First-principles data

GGA-PBEsol gives tetragonal Y₄Au₃Zn [P4/mmm] a formation energy from the elements of -0.75 eV per atom.
SevenNet-l3i5 (machine-learned potential) gives orthorhombic Sr₃Fe₂O₅ [Immm] (under 4 GPa pressure) (remark: without LO-TO splitting) a highest-frequency Γ mode without LO–TO splitting of 484 cm-1.
GGA-PBEsol predicts that tetragonal MgAs₂ [I4₁22] (remark: without LO-TO splitting) has a highest-frequency Γ mode without LO–TO splitting of 295 cm-1.
GGA-PBEsol predicts that rhombohedral GdKO₂ [R3̄m] has a cell volume per atom of 19.2 Å^3/atom.
GGA-PBEsol gives tetragonal Li₅BrI₄ [I4/mmm] a lowest q = 0 optical phonon frequency ν_opt (minus sign if imaginary) of -81.65 cm-1, a ⟨ε∞⟩ of 4.176, a direction-averaged n(0) of 2.044 and a Δn (ne − no) of -0.012.
r²SCAN predicts that tetragonal NiCu₂Pt [P4/mmm] has an electronic density of states near the Fermi level (within about 0.2 eV) of 1.070 states/eV per atom, an average Fermi velocity of 3.061 10⁵ m/s, a GH of 64.41 GPa, an isotropic Young's modulus in the Voigt–Reuss–Hill (VRH) scheme of 174.8 GPa, an elastic stiffness c11 of 254.3 GPa and an elastic stiffness c12 of 183.5 GPa.
r²SCAN gives orthorhombic PbSi₄C [Imm2] ([010] axis strained by -3.6%, remaining dimensions unchanged) (remark: doubtful: the k-mesh, or the interpolation on it, may be too coarse) a distance from carbon to the closest atom in its first coordination shell of 1.959 Å and a longest C–X distance (X = first-shell neighbor) of 1.959 Å.
HSE predicts that orthorhombic CdZnTe₂ [Pmm2] (biaxial ε∥ = -1%, (001) plane) has a calculated electronic band gap of 1.74 eV.
GGA-PBEsol gives cubic Sc₃WO [Pm3̄m] a lowest q = 0 optical phonon frequency ν_opt (minus sign if imaginary) of 114.5 cm-1.
PET-MAD-S 1.6 (machine-learned potential) gives cubic K₄AuCl₃ [Pm3̄m] (remark: without LO-TO splitting) a highest-frequency Γ mode without LO–TO splitting of 140 cm-1.
PET-MAD-S 1.6 (machine-learned potential) gives Li2PbF6 [P-31m] a GH of 36.56 GPa, an isotropic Young's modulus in the Voigt–Reuss–Hill (VRH) scheme of 91.40 GPa, an elastic stiffness c11 of 99.16 GPa, an elastic stiffness c12 of 32.48 GPa, an elastic stiffness c13 of 44.68 GPa and an elastic stiffness c33 of 109.1 GPa.
GGA-PBEsol predicts that In2GaNSb2 [P3m1] (+1.5% biaxial strain in the (11-20) plane) has an electronic density of states near the Fermi level (within about 0.2 eV) of 0.240 states/eV per atom, an orientationally averaged unscreened plasma frequency of 2.190 eV, a bulk resistivity × MFP, directional mean of 53.03 10⁻¹⁶ Ω m², an E(ε) − E(0) of 3.377 meV atom⁻¹ and a half-trace of the in-plane stress tensor (compression negative) of 1.383 GPa.
SOGGA11-X gives trigonal CsGaPH [P3m1] a calculated direct gap Eg,dir of 3.796 eV.
BLYP gives rhombohedral ZnVN₂ [R3̄m] (in the MgVN₂ lattice) an electronic density of states near the Fermi level (within about 0.2 eV) of 0.724 states/eV per atom and an average Fermi velocity of 2.413 10⁵ m/s.
MACE-MPA-0 (machine-learned potential) gives orthorhombic Y₂Ir₂Cu [Immm] a lowest q = 0 optical phonon frequency ν_opt (minus sign if imaginary) of 83.45 cm-1.
r2SCAN+D3(BJ) gives tetragonal Cs₂TeO₄ [I4/mmm] (remark: without LO-TO splitting) a highest-frequency Γ mode without LO–TO splitting of 746 cm-1.
HSE12s gives BiTe2 [C2/m] a calculated direct gap Eg,dir of 0.797 eV.
r²SCAN gives tetragonal HgZnSe₂ [P4̄m2] a cell length a of 4.159 Å, a cell parameter along the c axis of 6.005 Å, a crystallographic density Dx of 6.776 g/cm^3, an average nearest-neighbor distance of 2.520 Å, a distance from selenium to the closest atom in its first coordination shell of 2.472 Å and a longest Se–X distance (X = first-shell neighbor) of 2.665 Å.
r²SCAN predicts that monoclinic La₃YGePTe₂ [Pm] has a crystallographic density Dx of 5.856 g/cm^3, an average nearest-neighbor distance of 3.035 Å, a cell length a of 7.577 Å, a b lattice parameter of 4.388 Å, a cell parameter along the c axis of 7.790 Å and a lattice angle β of the conventional cell of 108.8 degrees.
DD-PBE0 predicts that trigonal GaGeO₃ [P3̄1m] (-2.4% strain applied along the [112̄0] axis) has a calculated electronic band gap of 4.98 eV.
GGA-PBEsol gives orthorhombic Sn₃PbS₃Se [Pmmm] an ω_max(Γ) of the simulation cell of 219.7 cm-1.
r²SCAN predicts that hexagonal WV₄C₅ [P6̄m2] has an electronic density of states near the Fermi level (within about 0.2 eV) of 0.883 states/eV per atom.
r²SCAN predicts that tetragonal Cu₄As [I4/m] ([110] axis strained by +2.4%, remaining dimensions unchanged) (remark: without LO-TO splitting) has a highest-frequency Γ mode without LO–TO splitting of 196 cm-1.
r²SCAN predicts that LaYO2Te [I4mm] (remark: without LO-TO splitting) has a highest-frequency Γ mode without LO–TO splitting of 464 cm-1.
PET-OMAD-S (machine-learned potential) gives AuAlSe2 [I-42d] a formation energy from the elements of -0.42 eV per atom.
GFN1-xTB (tight binding) gives rhombohedral Ga₄AlP₃As₂ [R3m] (+3% biaxial strain parallel to (101̄0), zero out-of-plane strain) an E(ε) − E(0) of 18.20 meV atom⁻¹ and a half-trace of the in-plane stress tensor (compression negative) of 3.980 GPa.
RPA@PBEsol gives cubic MnAlTe [F4̄3m] (remark: not the ground state; doubtful: it includes the strain energy of another functional's geometry) a formation energy from the elements of 0.41 eV per atom.
HSE gives rhombohedral Ta₂WAl₃ [R3̄m] a calculated electronic band gap of 0.00 eV.
rVV10 gives SiS2F5 [C2/m] an electronic density of states near the Fermi level (within about 0.4 eV) of 0.157 states/eV per atom and an ω_max(Γ) of the simulation cell of 724.7 cm-1.
GGA-PBEsol gives trigonal VTi₂SiC₄ [P3m1] an electronic density of states near the Fermi level (within about 0.2 eV) of 0.351 states/eV per atom, a GH of 55.55 GPa, an isotropic Young's modulus in the Voigt–Reuss–Hill (VRH) scheme of 152.0 GPa, an elastic stiffness c11 of 307.2 GPa, an elastic stiffness c12 of 138.4 GPa and an elastic stiffness c13 of 130.9 GPa.
PET-OMat-S (machine-learned potential) predicts that rhombohedral MgCd₃Zn₃S₇ [R3m] has an elastic stiffness c44 of 19.80 GPa, a VRH Poisson's ratio of 0.326, a longitudinal sound speed in the polycrystalline material of 4.692 km/s, a polycrystalline transverse sound velocity of 2.382 km/s and an elastic-constant Debye temperature TD of 279.2 K.
r2SCAN+SOC predicts that monoclinic Th₄N₄ClF₃ [Cm] (remark: doubtful: it includes the strain energy of another functional's geometry) has a formation energy referenced to the R3̄m phases of ThNF and ThNCl of 56.12 meV atom⁻¹.